Formula & Case & Functional & Result \\
\hline
single niobium adatom on suspended monolayer HfSe2 (1T polytype) without defects & adatom at its binding site & r²SCAN+rVV10 & Bader charge of Nb 0.88 e; Nb magnetic moment (Hirshfeld) 0.56 Bohr magnetons; net magnetic moment (spin) 1 Bohr magnetons; shortest niobium–selenium distance 2.46 Å; shortest niobium–hafnium distance 3.00 Å \\
single Nb atom on suspended single-layer InSe with one V_Se in the top face & adsorption minimum, atom coming from beneath the sheet & r²SCAN+rVV10 & Bader charge of Nb 1.06 e; Nb magnetic moment (Hirshfeld) 2.61 Bohr magnetons; net magnetic moment (spin) 3 Bohr magnetons; shortest niobium–selenium distance 2.55 Å \\